Calculated properties

Task: estimate the transition-state theory on rev-vdW-DF2//r²SCAN+rVV10 result for the reaction Hf(NMe2)4 → C8H23HfN4* + H* (by C-H scission; Hf(NMe2)4 = tetrakis(dimethylamido)hafnium) at a full inhibitor layer of pinacolborane (bound by HBpin → BC6H12O2* + ½ H2; 2.7 per nm²), less one molecule per cell, on clean (110) surface of tungsten (10 Pa gas pressure, 1.48 nm² cell) (remark: not checked against measurements; other bonds change too; with estimated vibrations).
Answer: log10 of the back-reaction rate constant in s⁻¹ at 250 °C 0.3

Task: estimate the transition-state theory on r²SCAN+rVV10 result for the reaction HfCp(NMe2)3 → C11H22HfN3* + H* (by C-H scission; HfCp(NMe2)3 = (cyclopentadienyl)tris(dimethylamido)hafnium) at a full inhibitor layer of (dimethylamino)dimethyl(octyl)silane (bound by SiMe2(nOct)(NMe2) → SiC12H28N* + ½ H2; 1.3 per nm²) on clean (111) surface of copper (10 Pa gas pressure, 1.48 nm² cell) (remark: not checked against measurements; a product has no bond to the surface, and might desorb; the inhibitors move aside, over an unknown barrier; with estimated vibrations).
Answer: log10 of the back-reaction rate constant in s⁻¹ at 250 °C 10.5

Task: estimate the transition-state theory on HSE06-D3(BJ)//r²SCAN+rVV10 result for the reaction Hf(NEtMe)4 → HfC12H32N4(H)* (in which the surface's O-H bond parts, with what it took from the surface in brackets; Hf(NEtMe)4 = tetrakis(ethylmethylamido)hafnium) at a full inhibitor layer of trimethoxy(propyl)silane (bound by Si(nPr)(OMe)3 + H* → SiC5H13O2* + CH4O; 2.5 per nm²) on amorphous HfO2 with 6.7 OH per nm² (1.19 nm² cell, gas at 10 Pa) (remark: not checked against measurements; an unconfirmed saddle; one patch of a glass that a learned potential made; other bonds change too; with estimated vibrations).
Answer: log10 of the back-reaction rate constant in s⁻¹ at 250 °C 1.1

Task: estimate the transition-state theory on r²SCAN+rVV10 result for the reaction C2H5S2* → C2H4 + HS* + S* at a full inhibitor layer of 1,2-ethanedithiol (bound by ethanedithiol → C2H5S2* + ½ H2; 3.2 per nm²) on clean (0001) surface of ruthenium (1.57 nm² supercell) (remark: this method missed its lab check on layers' densities and losses; other bonds change too; the products may lie far above their lowest places; with estimated vibrations).
Answer: log10 of the back-reaction rate constant in s⁻¹ at 250 °C -2.6

Task: estimate the transition-state theory on r²SCAN+rVV10 result for the reaction MoO2Cl2 → MoO2Cl* + Cl* at a full inhibitor layer of 1,2-ethanedithiol (bound by ethanedithiol → C2H5S2* + ½ H2; 3.4 per nm²), less one molecule per cell, on bare TiN(100) (1.78 nm² cell, gas at 10 Pa) (remark: not checked against measurements; an unconfirmed saddle; other bonds change too; the reference layer relaxed to a lower form; with estimated vibrations).
Answer: log10 of the back-reaction rate constant in s⁻¹ at 400 °C 2.2